Calculated properties

Q: What does r2SCAN give for a (20-21)-oriented ScTi3N2 surface (P63/mmc)?
A: The surface energy per unit area is 1.97 J m⁻².

Q: What does r2SCAN give for a (101)-oriented NiCuZn2 surface (P4/mmm) (spin polarization neglected)?
A: The surface energy per unit area is 1.66 J m⁻².

Q: What does r2SCAN give for a (100)-oriented Ca2PbSnSi2O10 surface (P21/c)?
A: The surface energy per unit area is 0.73 J m⁻².

Task: estimate the r2SCAN+rVV10 result for the (110) surface of TbYAs2 (P4/mmm).
Answer: surface energy per unit area 0.91 J m⁻²

Q: What does r2SCAN give for the (10-12) surface of TiC (P63/mmc)?
A: The surface energy per unit area is 2.68 J m⁻².
Experiment gives TiC (Fm-3m) a mean surface energy of 1.19 J/m² (polycrystal).

Task: estimate the r2SCAN result for a (100)-oriented Ba6ScAl4IrO15 surface (Pc) (remark: perhaps lowered by a distortion).
Answer: surface energy per unit area 1.07 J m⁻²

Q: What does r2SCAN+U give for the (1-11) surface of Cu3Be4Al5O16 (P-1) (remark: may be polar)?
A: The surface energy per unit area is 1.66 J m⁻².

Task: estimate the r2SCAN result for a (100)-oriented PbLa2ZrO7 surface (Imma).
Answer: surface energy per unit area 1.14 J m⁻²